Computed values

* triclinic Rb2KHgF6 (space group P-1): r²SCAN electric field gradient Vzz at Rb -2.15 ×10²¹ V/m², Rb quadrupolar asymmetry parameter ηQ 0.10, magnitude of CQ(Rb) 6.92 MHz, position of the highest-frequency peak in the rubidium NQR spectrum 3.47 MHz, electric field gradient Vzz at K -1.62 ×10²¹ V/m², K quadrupolar asymmetry parameter ηQ 0.60
* monoclinic KUO2(NO3)3 (space group C2/c): r²SCAN electric field gradient Vzz at K -1.95 ×10²¹ V/m², K quadrupolar asymmetry parameter ηQ 0.35, magnitude of CQ(K) 2.85 MHz, position of the highest-frequency peak in the potassium NQR spectrum 1.45 MHz, electric field gradient Vzz at U 105 ×10²¹ V/m², U quadrupolar asymmetry parameter ηQ 0.04
* rhombohedral K3(B12H12)I (space group R-3m): r²SCAN electric field gradient Vzz at K -1.49 ×10²¹ V/m², K quadrupolar asymmetry parameter ηQ 0.33, magnitude of CQ(K) 2.17 MHz, position of the highest-frequency peak in the potassium NQR spectrum 1.10 MHz, electric field gradient Vzz at I -3.94 ×10²¹ V/m², I quadrupolar asymmetry parameter ηQ 0.00
* TlMnInBr6 (space group P-31c): r²SCAN+U+rVV10 electric field gradient Vzz at In -0.135 ×10²¹ V/m², In quadrupolar asymmetry parameter ηQ 0.02, magnitude of CQ(In) 2.52 MHz, position of the highest-frequency peak in the indium NQR spectrum 0.420 MHz, electric field gradient Vzz at Br -20.8 ×10²¹ V/m², Br quadrupolar asymmetry parameter ηQ 0.94
* orthorhombic LaAuAl (space group Imm2): r²SCAN electric field gradient Vzz at Al 1.13 ×10²¹ V/m², Al quadrupolar asymmetry parameter ηQ 0.11, magnitude of CQ(Al) 4.00 MHz, position of the highest-frequency peak in the aluminum NQR spectrum 1.20 MHz
* hexagonal Nb3CoAl3Ge2 (space group P-62m): r²SCAN electric field gradient Vzz at Ge -3.92 ×10²¹ V/m², Ge quadrupolar asymmetry parameter ηQ 0.00, magnitude of CQ(Ge) 18.6 MHz, position of the highest-frequency peak in the germanium NQR spectrum 3.09 MHz
* tetragonal Zr4MnFe3 (space group P4/mmm): r²SCAN electric field gradient Vzz at Mn 0.13 ×10²¹ V/m², Mn quadrupolar asymmetry parameter ηQ 0.00, magnitude of CQ(Mn) 1.06 MHz, position of the highest-frequency peak in the manganese NQR spectrum 0.319 MHz
* orthorhombic LaCu (space group Pnma): r²SCAN electric field gradient Vzz at La 8.15 ×10²¹ V/m², La quadrupolar asymmetry parameter ηQ 0.24, magnitude of CQ(La) 40.6 MHz, position of the highest-frequency peak in the lanthanum NQR spectrum 8.64 MHz, electric field gradient Vzz at Cu -6.39 ×10²¹ V/m², Cu quadrupolar asymmetry parameter ηQ 0.21
* orthorhombic La7AsP5 (space group Cmcm): r²SCAN+rVV10 electric field gradient Vzz at As 5.98 ×10²¹ V/m², As quadrupolar asymmetry parameter ηQ 0.70, magnitude of CQ(As) 44.9 MHz, position of the highest-frequency peak in the arsenic NQR spectrum 24.2 MHz
* tetragonal Cs2MgF4 (space group I4/mmm): r²SCAN electric field gradient Vzz at Cs 3.12 ×10²¹ V/m², Cs quadrupolar asymmetry parameter ηQ 0.00, magnitude of CQ(Cs) 0.258 MHz, position of the highest-frequency peak in the cesium NQR spectrum 0.055 MHz, electric field gradient Vzz at Mg -1.72 ×10²¹ V/m², Mg quadrupolar asymmetry parameter ηQ 0.00
* orthorhombic Tl2CuHgBr5 (space group Cmc2_1): r²SCAN+rVV10 electric field gradient Vzz at Cu 4.29 ×10²¹ V/m², Cu quadrupolar asymmetry parameter ηQ 0.36, magnitude of CQ(Cu) 22.8 MHz, position of the highest-frequency peak in the copper NQR spectrum 11.7 MHz
* tetragonal Hf2AuIn (space group P4/mmm): r²SCAN electric field gradient Vzz at Hf 12.2 ×10²¹ V/m², Hf quadrupolar asymmetry parameter ηQ 0.00, magnitude of CQ(Hf) 992 MHz, position of the highest-frequency peak in the hafnium NQR spectrum 212 MHz, electric field gradient Vzz at In -13.9 ×10²¹ V/m², In quadrupolar asymmetry parameter ηQ 0.00